Simulation summary

Calculations on SrTe [P63/mmc] (at 3 GPa) with hybrid DFT (HSE06) yield a unit-cell parameter a of 4.527 Å, a c of 7.938 Å, a ρ of 5.073 g/cm³, an average nearest-neighbor distance ⟨d$_{NN}$⟩ of 3.282 Å, a shortest Te–X distance (X in the first shell) of 3.282 Å and a longest Te bond length in the first coordination shell of 3.282 Å. Experiment gives SrTe (rock-salt, Fm-3m) at ambient pressure a density of 4.83 g/cm³.